First-principles data

LT-hafnium molybdate; DD-r2SCANH; theoretical energy gap: 6.0 eV
potassium lanthanum fluoride K3LaF6 (C2/m, no. 12), (010)-oriented surface, slab thickness = 13.3 Å; DFT (PBEsol); E_surf: 0.2 J m⁻²
intermetallic LaPdAuSn2 (100) (P4/nmm, no. 129), slab thickness = 4.6 Å; PET-MAD-S 1.6 (machine-learned potential); E_surf: 0.9 J m⁻²
A15 Ta3Au (Pm-3n), In substituting for Au, 1 in 8; vdW-DF3-opt2; electronic density of states near the Fermi level (within about 0.4 eV): 1.084 states/eV per atom
RbAlPH (P63mc), (11-20) surface, 5.9 Å film; PET-OMat-S (machine-learned potential); E_surf: 0.4 J m⁻²
sodium cobalt nickel oxide NaCoNi2O6 (C2/m, no. 12), (010)-oriented surface, slab thickness = 12.5 Å; r2SCAN+rVV10; E_surf: 1.7 J m⁻²
niobium silicide NbSi (P2_13, no. 198), (001)-oriented surface, slab thickness = 10.0 Å; r2SCAN+rVV10; vacuum work function: 4.1 eV
intermetallic Mo8Rh4AlNi3 (I4/mmm, no. 139); DFT (PBEsol); theoretical energy gap: 0.0 eV
intermetallic MgYSn2 (I4/mmm, no. 139), neutral native Sn interstitial, supercell size: 36 atoms; DFT (r2SCAN); electronic density of states near the Fermi level (within about 0.4 eV): 0.432 states/eV per atom
intermetallic BaSrZnBi2 (Cmc2_1, no. 36); HSEsol; theoretical energy gap: 0.4 eV
Zr5CN4 (010) (Immm, no. 71), slab thickness = 4.6 Å; DFT (r2SCAN); vacuum work function: 2.4 eV
intermetallic IrSn2 (Fm-3m, no. 225); r2SCAN-L; electronic density of states near the Fermi level (within about 0.2 eV): 0.433 states/eV per atom; ⟨v_F⟩: 7.665 10⁵ m/s
TiSi4C5 (I-4), neutral Si-on-C antisite (next to 3 Si and 1 Ti), 40-atom cell, from the pure elements; hybrid DFT (HSE06); energy of formation: 3.4 eV
TaMo3Se2S4Te2 (Cm, no. 8); PET-OMAD-S (machine-learned potential) (remark: doubtful: it includes the strain energy of another functional's geometry); mixing energy relative to TaMo3Se6Te2 and TaMo3S6Te2 in the Cm structure: -5.359 meV atom⁻¹
Y3Zr3TaN8 (R-3m), neutral Y-on-Zr antisite, 30-atom cell; DFT (r2SCAN); electronic density of states near the Fermi level (within about 0.4 eV): 0.136 states/eV per atom
Mg2Pb2Se3Te (P1, no. 1), neutral vacant Pb site (next to 4 Se and 2 Te), 32-atom supercell, elemental reference states; r2SCAN+rVV10+SOC (remark: doubtful: it includes the strain energy of another functional's geometry); energy of formation: 2.0 eV